Simulation summary

With HSE06, we obtain for NiPdSn2S6 in Cm (on the lattice of PdPtSn2S6) a calculated direct gap E_g,dir of 2.336 eV.
Calculations on trigonal ordered CdBe₂Se₁.₅Te₁.₅ in P3m1 ((0001) in-plane biaxial strain of +0.8%) with HSE06 yield a calculated direct gap E_g,dir of 1.351 eV, a strain energy of 0.928 meV/atom and an average in-plane normal stress (+ tensile, − compressive) of 0.859 GPa.
With evGW0@r2SCAN, we obtain for trigonal Sn₂ZrSSe₅ in P3m1 a calculated direct gap E_g,dir of 1.750 eV.
Calculations on nitronium nitrate (N2O5) in P63/mmc (at 2 GPa) with evGW@r2SCAN yield a calculated direct gap E_g,dir of 7.362 eV.
With TASK, we obtain for tetragonal ordered In₀.₅Sc₀.₅BN₂ in I-42m a calculated direct gap E_g,dir of 3.184 eV.
With HSE06, we obtain for cubic TiZrLaKO₆ in F-43m a calculated direct gap E_g,dir of 3.804 eV.
Experiment gives La2O3 (C-form, Ia-3) an optical gap of 5.6 eV (film, onset of strong absorption, UV absorption edge). With PBE0@PBE, we obtain for hexagonal La2O3 in P-3m1 (+2% biaxial strain in the (11-20) plane) a calculated direct gap E_g,dir of 6.555 eV.
With HSE06+D3, we obtain for SeO2 in Pmc21 (+1% biaxial strain in the (010) plane) a calculated direct gap E_g,dir of 5.431 eV, a median energy of optical transitions of 9.131 eV, a strain energy of 0.445 meV/atom and an average in-plane normal stress (+ tensile, − compressive) of 0.746 GPa.